DFT results

Compound, Symmetry, Theory, Incompressibility [GPa]
monoclinic ordered CoPdGe0.5Si1.5, #6, SevenNet-l3i5 (machine-learned potential), 159